Simulation summary

r²SCAN predicts that YRu2AsSi (space group I4mm) has an average volume per atom of 16.9 A^3/atom. GGA-PBEsol predicts that Na3In3SeS5 (space group P31m, trigonal) (at 1 GPa) has an average volume per atom of 21.0 A^3/atom. HSE predicts that CuPSe (space group Pmn21) has a ΔE_f of 0.05 eV/atom. LAK predicts that Sc5Te (space group P4/mmm, tetragonal) has a density of states within about 0.2 eV of the Fermi energy of 1.100 states/eV per atom.